DFT results

r²SCAN+D3(BJ)-ATM run on C7H8Cl2O4 (C2), at 8 GPa finished: electron band mass = 3.77 m_e
HSE06 run on MgZrCoIn (F-43m) finished: electron band mass = 1.02 m_e
r²SCAN run on Hg2Mg3S4Se (R3m), cell parameters taken from Pb2Mg3S4Se finished: electron band mass = 0.14 m_e
HLE17 run on γ-GaSe finished: electron band mass = 0.18 m_e; vs measured: GaSe (hexagonal, P63/mmc): electron mass 1.6 m_e (along c)